Computed values

Ba2HoPaSb4 [P2/m] / r2SCAN+rVV10 / electron density-of-states effective mass 0.51 m₀ / Nc at 300 K 9.3e+18 cm⁻³ / energy separation between the two lowest conduction bands 0.03 eV / valence-band hole effective mass 0.38 m₀ / hole DOS mass mdh 0.52 m₀ / valence band effective density of states Nv at 300 K 9.4e+18 cm⁻³
orthorhombic MgCuCsF6 [No. 74] / DFT (r2SCAN) / electron density-of-states effective mass 12 m₀ / Nc at 300 K 1e+21 cm⁻³ / energy separation to the next conduction band of the same spin 0.38 eV / valence-band hole effective mass 13 m₀ / hole DOS mass mdh 18 m₀ / valence band effective density of states Nv at 300 K 1.9e+21 cm⁻³
monoclinic WNa3KO5 [No. 12] / DFT (r2SCAN) / electron density-of-states effective mass 10 m₀ / Nc at 300 K 8e+20 cm⁻³ / energy separation between the two lowest conduction bands 0.00 eV / valence-band hole effective mass 8.3 m₀ / hole DOS mass mdh 11 m₀ / valence band effective density of states Nv at 300 K 9.4e+20 cm⁻³
monoclinic C6H6N2OS2 [No. 4] / r2SCAN+rVV10 / electron density-of-states effective mass 9.5 m₀ / Nc at 300 K 7.4e+20 cm⁻³ / energy separation between the two lowest conduction bands 0.13 eV / valence-band hole effective mass 8.4 m₀ / hole DOS mass mdh 7.0 m₀ / valence band effective density of states Nv at 300 K 4.6e+20 cm⁻³
triclinic Ba2MgMo4P8O28 [No. 1] / r2SCAN+U / electron density-of-states effective mass 3.2 m₀ / Nc at 300 K 1.4e+20 cm⁻³ / energy separation to the next conduction band of the same spin 0.07 eV / ΔE from CBM to opposite-spin CBM 0.16 eV / hole DOS mass mdh 13 m₀ / valence band effective density of states Nv at 300 K 1.2e+21 cm⁻³
orthorhombic Rb2B2P2S9 [No. 31] / r2SCAN+rVV10 / electron density-of-states effective mass 1.3 m₀ / Nc at 300 K 3.8e+19 cm⁻³ / energy separation between the two lowest conduction bands 0.12 eV / valence-band hole effective mass 1.1 m₀ / hole DOS mass mdh 5.6 m₀ / valence band effective density of states Nv at 300 K 3.4e+20 cm⁻³
monoclinic Bi4La2O9 [No. 5] / DFT (r2SCAN) / electron density-of-states effective mass 2.8 m₀ / Nc at 300 K 1.2e+20 cm⁻³ / energy separation between the two lowest conduction bands 0.75 eV / valence-band hole effective mass 2.3 m₀ / hole DOS mass mdh 4.7 m₀ / valence band effective density of states Nv at 300 K 2.5e+20 cm⁻³
tetragonal VRb2Br4 [No. 139] / r2SCAN+U+rVV10 / electron density-of-states effective mass 3.6 m₀ / Nc at 300 K 1.7e+20 cm⁻³ / energy separation to the next conduction band of the same spin 0.20 eV / valence-band hole effective mass 7.4 m₀ / hole DOS mass mdh 8.5 m₀ / valence band effective density of states Nv at 300 K 6.2e+20 cm⁻³